HSE06 gives NaCu₂SbS₄ [I4̄2m] a calculated E_g (direct) of 1.39 eV.
In experiments on CuHgSeBr (orthorhombic), the density is 6.9 g/cm³ (X-ray density from lattice parameters, X-ray diffraction). HSE06+D3 gives CuHgSeBr [Pmma] a calculated E_g (direct) of 1.99 eV, a density ρ of 7.03 g cm⁻³ and an energy relative to competing phases of 13 meV per atom.